DFT results

formula  case  functional  result
[Y(C2H3O2)(H2O)6]2+ (solvent: water)  dodecahedral, singlet, ligand bound by 2 carboxyl O; ligand, in any protonation state: acetate  B3LYP-D4/C-PCM with no outer waters  minimum Y–O_carboxyl bond distance 2.367 Å; largest distance from Y to a coordinated carboxyl O atom 2.401 Å; shortest bond distance between yttrium and an aqua ligand 2.390 Å; largest Y–Ow bond distance 2.426 Å
neutral complex [Y(C6H5O7)(H2O)5] in water  dodecahedral, singlet, ligand bound by 1 alcohol OH and 2 carboxyl O, protonated at coordinated alcohol O; ligand, in any protonation state: citrate  B3LYP-D4/C-PCM with no outer waters  minimum Y–O_carboxyl bond distance 2.294 Å; largest distance from Y to a coordinated carboxyl O atom 2.299 Å; bond length from Y to the ligand's alcohol OH 2.382 Å; shortest bond distance between yttrium and an aqua ligand 2.402 Å; largest Y–Ow bond distance 2.458 Å